Simulation summary

SnAuTi₂ in P4/mmm by r2SCAN meta-GGA -> interband ε2 (0.5 eV) 24, interband ε2 (0.75 eV) 23, interband ε2 (1 eV) 28, interband ε2 (1.25 eV) 27, interband ε2 (1.5 eV) 23, interband ε2 (2 eV) 19
Ag5In2 in Cccm by r2SCAN meta-GGA -> interband ε2 (0.5 eV) 102, interband ε2 (0.75 eV) 60, interband ε2 (1 eV) 26, interband ε2 (1.25 eV) 14, interband ε2 (1.5 eV) 11, interband ε2 (2 eV) 11